crystal; space group; system; theory; remark; result
CdSnCl6; R-3; (11-20) surface, 9.4 Å film; HSE12; -; valence band maximum below the vacuum level 8.8 eV
Nb4CoNi7; P-3m1; -; r2SCAN meta-GGA; doubtful: it includes the strain energy of another functional's geometry; E_form -0.1 eV atom⁻¹
UCo; I213; -; HISS; -; calculated minimum direct band gap 0.380 eV
PdNb2Te6; C2/m; -; rVV10; -; cell volume per atom 28 A^3/atom
W2N3; P63/mmc; Br substituting for N (3-fold site), 1 in 24; DFT-LDA; -; mean density of states in a window of roughly ±0.4 eV centred on EF 0.364 states/eV per atom
RuSb; Pnma; -; r2SCAN meta-GGA; -; E_form -0.2 eV atom⁻¹
La2MnReIn10; I4/mmm; -; SevenNet-0 (machine-learned potential); -; K0 53 GPa
RhCo4Pt3(010); C2/m; 4.0 Å thick film; WC; doubtful: it includes the strain energy of another functional's geometry; surface energy 2.7 J/m2
SrPdAs; P63/mmc; Ag substituting for Pd, 1 in 8; GGA-PBEsol; doubtful; mean density of states in a window of roughly ±0.4 eV centred on EF 0.596 states/eV per atom
RuCu3Zn4; P4/mmm; neutral Ru-on-Cu antisite defect (site 3 of 3), 32-atom host supercell, chemical potentials taken from the elemental phases; r²SCAN+SOC; doubtful: it includes the strain energy of another functional's geometry; ΔEf 0.5 eV
MgScZnIn; F-43m; Ag substitutional on Mg, site fraction 1/8; HISS; -; mean density of states in a window of roughly ±0.4 eV centred on EF 0.275 states/eV per atom
Ti2GaGe3; -; slab model of the (010) surface, thickness t ≈ 11 Å (ordered-cell indices), Nb substitution at the outermost Ti sites; HSE06 hybrid DFT; -; mean density of states in a window of roughly ±0.2 eV centred on EF 0.409 states/eV per atom
Li2TiTeO6; R3; -; MACE-MPA-0 (machine-learned potential); -; "arithmetic mean of the Voigt and Reuss shear moduli 27.36 GPa; E_VRH 72.97 GPa; single-crystal elastic constant C11 204.4 GPa; single-crystal elastic constant C12 82.34 GPa; single-crystal elastic constant C13 13.93 GPa; single-crystal elastic constant C33 99.19 GPa"
germanium; P-3m1; substitutional Ta, site fraction 1/36; r2SCAN meta-GGA; -; "cell parameter a 4.010 angstrom; c-axis length 6.624 angstrom; average bond length at the dopant site (4 nearest neighbors) 2.524 angstrom"
AuSnSbTe3; P2_1/m; -; vdW-DF2; -; calculated minimum direct band gap 0.705 eV
MnGe4Se5; I4; -; r2SCAN meta-GGA; -; net magnetization 0.5 μB/atom